Calculated properties

ordered Hg0.5Zn0.5S0.5Te0.5 [R3m] was studied in Stillinger-Weber (force field) (remark: without LO-TO splitting), where its highest-frequency Γ mode without LO–TO splitting equals 400 1/cm.
HfSi2O6 [C222] (pressure: 3 GPa) was studied in HSE06, where its computed minimum direct band gap equals 6.967 eV.
rutile SnO2 [P42/mnm] (started as Imma) was studied in PBEsol, where its ρ equals 6.850 g cm⁻³, its ⟨dNN⟩ equals 2.066 Å, its unit-cell parameter a equals 4.769 Å, its cell length c equals 3.212 Å and its min. NN distance for Sn equals 2.066 Å. In the lab, it shows a density of 6.99 g/cm³ and a = 4.718, c = 3.161 Å (cassiterite).
Pb2SbBr [P4/mmm] was studied in PET-MAD-S 1.6 (machine-learned potential), where its C44 equals 0.68 GPa.
Ruddlesden-Popper barium orthostannate [I4/mmm] (under biaxial strain of -1.5% in the (110) plane) was studied in PBEsol (remark: without LO-TO splitting), where its highest-frequency Γ mode without LO–TO splitting equals 618 1/cm.
Within LDA, ordered ScIn0.5Al0.5O3 [R3] is found to have an electron effective mass m* of 0.49 m_0.
ordered Sn0.5Si0.5O2 [C2] was studied in SevenNet-0 (machine-learned potential), where its formation energy equals -2.08 eV per atom.
Lu5Ni2In4 [Pbam] was studied in PBE, where its average volume per atom equals 22.2 Å³/atom.
rutile-type calcium chloride was studied in PBE, where its harmonic mean of the directional hole effective masses equals 2.286 m_0.
Within PBEsol, Li6CoSb2 [P-62m] (remark: doubtful) is found to have a N(E) within ~0.2 eV of EF of 0.610 states/eV per atom.
iridium dioxide [Pa-3] was studied in PBEsol, where its N(E) within ~0.4 eV of EF equals 0.612 states/eV per atom, its isotropic shear modulus μ (Hill approximation) equals 153.6 GPa, its modulus of elasticity (Hill average) equals 398.4 GPa, its C11 equals 499.2 GPa, its C12 equals 241.9 GPa and its C44 equals 172.8 GPa.
Within PBEsol, GeSi2C2Sn [P3m1] (-0.8% uniaxial strain along [11-20]) is found to have a N(E) within ~0.4 eV of EF of 0.138 states/eV per atom, a strain energy of 0.486 meV/atom and a uniaxial stress σ (positive in tension) of -1.354 GPa.
Within PET-OMat-S (machine-learned potential), ordered GaP0.5As0.5 [F-43m] is found to have a relative energy E_rel (reference: R3m ordering) of 0.070 meV/atom.
Ga2AlBAs4 [Pm] (+0.75% uniaxial strain along [100]) was studied in PBEsol0, where its computed band gap equals 1.82 eV.
Within revPBE, WNbC2 [R-3m] is found to have a N(E) within ~0.2 eV of EF of 0.429 states/eV per atom and a Fermi velocity averaged over the Fermi surface of 6.958 10⁵ m/s.
zirconium(IV) sulfide [I4_1/amd] was studied in LDA, where its average volume per atom equals 22.0 Å³/atom.